First-principles data

## N2 O11 Zr7 (#1)
r²SCAN results
C11: 394 GPa
C12: 112 GPa
C13: 127 GPa
C22: 404 GPa
C23: 103 GPa
C33: 368 GPa

## B1 Co6 Si2 (#189)
r²SCAN results
zz component of the Si electric-field-gradient tensor in its principal axis system: 3.09 ×10²¹ V/m²
quadrupole asymmetry parameter for silicon: 0.51
zz component of the B electric-field-gradient tensor in its principal axis system: -0.25 ×10²¹ V/m²
quadrupole asymmetry parameter for boron: 0.52
unsigned quadrupole coupling constant (QCC) of B: 0.243 MHz
highest ν_NQR(B): 0.127 MHz

## Rb4Ag2SbP (Amm2)
r2SCAN+rVV10 results
dE_g/dP: -34.3 meV/GPa
calculated band-gap deformation potential dE_g/d ln V: 0.70 eV
calculated volume deformation potential of the minimum direct band gap: 0.70 eV
bulk modulus under hydrostatic loading: 20.4 GPa

## molybdenum aluminum silicide (Mo2Al8Si) (#12)
r²SCAN results
volume: 16 Å3/atom

## Ga1 O12 P2 S1 Ta1 (#9)
r2SCAN shifted to the HSE06 gap results
direct-transition absorption onset at α = 1 × 10⁴ cm⁻¹: 5.26 eV
calculated onset–gap separation (E_onset − E_gap): 0.08 eV
direct-transition absorption onset at α = 10 × 10⁴ cm⁻¹: 5.54 eV
optical absorption coefficient for vertical transitions at a wavelength of 589 nm: 0.00 per μm
ideal solar conversion efficiency of a 0.5 micron thick PV cell without phonon-assisted absorption: 0.0 %

## thallium mercury palladium chloride (Tl2Hg2PdCl8) (#12)
r2SCAN+rVV10 results
C11: 47.9 GPa
C12: 13.3 GPa
C13: 16.8 GPa
C22: 38.2 GPa
C23: 11.0 GPa
C33: 31.4 GPa

## FrEuSb (P4/nmm)
r2SCAN+rVV10 results
antimony 5p band centre (filled states only, valence band top at zero): -1.75 eV

## Cl2 Cs4 F1 H1 (#10)
r2SCAN+rVV10 results
electron effective mass: 0.72 m₀